1. triclinic Cd8 Hg1 Mg7 Se8 Te8 (space group P1, #1): HSEsol calculated E_gap with SO coupling 1.21 eV, density 5.04 g/cm^3, energy relative to the most stable decomposition products 72 meV per atom
2. triclinic Ag8 Ga7 In1 S8 Se8 (space group P1, #1): r2SCANh calculated E_gap with SO coupling 1.74 eV, density 5.22 g/cm^3, energy relative to the most stable decomposition products 8 meV per atom
3. monoclinic ordered In0.125Ga0.875N (space group Cm, #8): hybrid DFT (HSE06) calculated E_gap with SO coupling 2.73 eV
4. Li24TaNb7O32 (space group R3m): hybrid DFT (HSE06) calculated E_gap with SO coupling 5.66 eV, density 4.24 g/cm^3, energy relative to the most stable decomposition products 0 meV per atom